r2SCAN predicts that Mg substituting for Sc at the Σ5 (210)[001] symmetric tilt grain boundary in L12 Al3Sc (0.89 solute atoms per nm²) (remark: not checked against measurements) has a segregation energy from the same sort of site in bulk Al3Sc (negative if bound) (most stable site) of -0.45 eV.